Formula	Space group	Functional	Result
CsTlNpSe3	P2_1/m	r2SCAN+rVV10	per-atom electron population of the occupied Np(5f) states 3.9; occupied Np 5f band center relative to the valence band maximum -0.89 eV; per-atom electron population of the occupied Se(4p) states 4.6; occupied Se 4p band center relative to the valence band maximum -1.76 eV
Ta4SiTe4	Pbam	HSE06	calculated fundamental gap including spin–orbit effects 0.20 eV
Cs2LiAl3F12	R-3m	r²SCAN	average partial charge on cesium by Bader partitioning 0.94 e; average partial charge on lithium by Bader partitioning 0.93 e; average partial charge on aluminum by Bader partitioning 2.64 e; average partial charge on fluorine by Bader partitioning -0.90 e
La2Pd4Ga5	Fmmm	r²SCAN	imaginary part of the interband dielectric function at 0.5 eV 67; imaginary part of the interband dielectric function at 0.75 eV 54; imaginary part of the interband dielectric function at 1 eV 39; imaginary part of the interband dielectric function at 1.25 eV 24; imaginary part of the interband dielectric function at 1.5 eV 20; imaginary part of the interband dielectric function at 2 eV 16
In2HfI2Br4	C2/m	r2SCAN+rVV10	dNN(Hf–Br) 2.60 angstrom; dNN(Hf–I) 2.85 angstrom; dNN(In–Br) 3.38 angstrom
Sr2NiGa7	P-4m2	r²SCAN	Sr-site Vzz -2.18 ×10²¹ V/m²; (Vxx − Vyy)/Vzz at the Sr site 0.43; magnitude of the Sr quadrupole coupling constant 16.1 MHz; position of the highest-frequency peak in the strontium NQR spectrum 2.64 MHz; Ni-site Vzz -0.87 ×10²¹ V/m²; (Vxx − Vyy)/Vzz at the Ni site 0.00
Ba3La2Cr2Ti3O15	Cmmm	r2SCAN+U	magnitude of the Cr quadrupole coupling constant 2.16 MHz; position of the highest-frequency peak in the chromium NQR spectrum 1.14 MHz
Sr2SeO5	I4mm	HSE06	calculated E_gap 3.8 eV